When Ti6IrGa [Pm-3] is calculated with r2SCAN meta-GGA, the magnetic moment is 0.5 μB per atom.
We ran r2SCANh on Ag4Ga3Al(SO4)8 [#12] and found that its volume is 12 Å³ per atom.
We ran r2SCAN meta-GGA on SrBiO2(NO3) [#63] and found that its incompressibility is 47 GPa.
When Mg2ZnS3 [#36] is calculated with r2SCAN meta-GGA, the ρ is 2.69 g/cm3, the formation energy with respect to competing phases is 24 meV/atom and the E_coh is 3.71 eV atom⁻¹.
When Cu on Ca's site in CaTa4O11 [P6322] is calculated with r2SCAN, against HSE06's band edges, the donor ionization energy is 4.21 eV, the acceptor transition level relative to the valence band maximum is 2.59 eV and the trap depth of the deepest defect level, relative to the nearest band edge is 2.52 eV.
When PbCd6O8 [#225] is calculated with r2SCAN meta-GGA, the incompressibility is 125 GPa.
We ran r2SCAN meta-GGA on Sr23Hf4OsO32 [#65] and found that its magnetic moment is 0.0 μB per atom.
When HgCd2O3 [#166] is calculated with G0W0 from r2SCAN (with r2SCAN's spin-orbit coupling added), the theoretical direct QP gap (G₀W₀+SOC) is 1.47 eV and the theoretical minimum direct gap minus fundamental gap from G0W0 with spin-orbit coupling is 0.15 eV.
We ran r2SCAN+rVV10 on TaFe2B2 [Cmmm] and found that its incompressibility is 235 GPa.
We ran r2SCAN+rVV10 on a (110) slab of half-Heusler TiRhSb [#216] and found that its surface energy per unit area is 1.9 J/m².
We ran r2SCAN+rVV10 on AgMnVO4 [#62] and found that its volume is 12 Å³ per atom.
When ZrTi2O6 [#162] is calculated with HSE06 hybrid DFT, the theoretical energy band gap is 4.3 eV.
When Tl2Cu2Hf3Se8 [#12] is calculated with r2SCAN+rVV10, the ρ is 7.86 g/cm3, the formation energy with respect to competing phases is -1 meV/atom and the E_coh is 4.75 eV atom⁻¹.
When HoSeBr [#59] is calculated with HSE06+D3 (remark: 4f levels left out), the theoretical energy band gap is 3.1 eV.
We ran r2SCAN meta-GGA on hydrogen dissolved at low concentration in Ti3GeN2 [#194] and found that its heat of solution of hydrogen on the nitrogen sublattice is 0.31 eV, its solution energy of H on the N site at saturation is 0.51 eV and its change in supercell volume on replacing one nitrogen atom with hydrogen is 0.8 Å3.
When Mg2HgZnS4 [#121] is calculated with r2SCAN meta-GGA, the energy separation to the next conduction band at the CBM is 1.86 eV, the smallest energy separation to the next band among states near the valence band maximum is 0.00 eV, the hole effective mass in the lightest direction is 0.98 m₀, the mh* along the heaviest direction is 1.33 m₀, the abs(Ev↑ − Ev↓) is 0.00 eV and the vertical energy spacing from the valence band edge to the next band below is 0.00 eV.